DFT results

[HSE06] ordered Ti5Ta0.5Nb0.5 (C2/m), +1.2% biaxial strain in the (001) plane: density of states within about 0.4 eV of the Fermi level = 1.052 states/eV per atom, energy relative to the unstrained cell = 1.706 meV/atom, mean in-plane stress, positive in tension = 1.306 GPa